First-principles data

* HfZrWIr (space group F-43m): r2SCAN+SOC V/N 17.8 Å³/atom
* TaPdF6 (space group C2/m, no. 12), ultrathin sheet, 1 monolayer: r2SCAN+D3(BJ) E_f -2.63 eV per atom
* Ir4BaSi4 (space group I4/m, no. 87), aluminum dopant on a silicon site (AlSi), 1 out of 12: r²SCAN energy of substitution 0.06 eV
* Mn2HfP2 (space group I4/mmm, no. 139), (100) facet, 7.6 Å thick layer: TM (remark: doubtful: it includes the strain energy of another functional's geometry) surface energy γ 2.76 J/m^2
* YHBrI, neutral yttrium vacancy (VY) in a sheet, supercell of 36 atoms: r2SCAN+rVV10 (remark: doubtful) ionization energy 6.07 eV
* La3Ba (space group P4/mmm, no. 123): PET-OMAD-S (machine-learned potential) (remark: doubtful: it relaxed to a cell whose proportions differ from the given one's by over 8%) stiffness matrix element C44 5.37 GPa, ν (Hill average) 0.334, isotropic aggregate VP 1.987 km/s, transverse acoustic velocity vT in polycrystalline form 0.991 km/s, elastic-constant Debye temperature TD 98.01 K
* Al2In4P2Sb3As (space group Pm, no. 6): GGA-PBEsol 50th-percentile optical transition energy 3.344 eV, enthalpy of mixing ΔH_mix from the Pm end members In2AlPAs2 and In2AlPSb2 3.328 meV atom⁻¹
* Au3Al2 (space group R-3m), neutral Al-on-Au antisite (12-fold site), 35-atom cell: r²SCAN density of states within about 0.4 eV of the Fermi energy 0.317 states/eV per atom
* AlZnPdRh (space group P4mm, no. 99), (110) facet, 4.3 Å thick layer: BLYP density of states within about 0.2 eV of the Fermi energy 0.357 states/eV per atom
* Mo8TaTi3 (space group Immm, no. 71), (001) facet, 9.5 Å thick layer: GGA-PBEsol density of states within about 0.2 eV of the Fermi energy 1.022 states/eV per atom
* Hf2BaO5 (space group C2/m, no. 12), phosphorus dopant on an oxygen site (PO) (site 5 of 8), 1 out of 30: HSE computed E_LUMO − E_HOMO 1.807 eV, total spin moment ms of the cell 1 Bohr magnetons, maximum local spin moment 0.498 Bohr magnetons
* hafnium disulfide (space group R-3m, no. 166), ultrathin sheet, 3-layer: HSEsol ionization energy 6.97 eV
* Zr3MnAl3Si2 (space group P-62m), neutral Zr vacancy, 27-atom cell, from the pure elements: HSE (remark: doubtful: it includes the strain energy of another functional's geometry) energy of formation 0.62 eV
* TiZr2HfS8 (space group Pm, no. 6), ultrathin sheet, 1 monolayer: DFT-LDA ionization energy 6.40 eV
* AgRhSr4 (space group C2/c, no. 15), (001) facet, 11.5 Å thick layer: GGA-PBEsol density of states within about 0.2 eV of the Fermi energy 0.714 states/eV per atom
* Sc4SiPS2 (space group I-4m2): HSE density of states within about 0.2 eV of the Fermi energy 0.195 states/eV per atom